Q: What does DFT-HSE06 give for the arsenic vacancy near the interface between HfO2 and In-terminated InAs(001) (IF 1, upper cation-terminated (001) InAs face against HfO2, depth 1.9 Å in InAs, NN: 4 In) (remark: one site in one model; one charge is only metastable; includes a wider rearrangement of the stack; not converged with the cell's size; this method missed its lab check; includes rebonding)?
A: The vertical transition level relative to the valence band maximum of InAs, q = -4 → -3 is 1.34 eV, the reorganization energy in the final charge state, q = -4 → -3 is 0.54 eV and the offset ΔQ of the potential energy minima in the configuration coordinate diagram, -3/-4 is 22.4 amu^½ Å.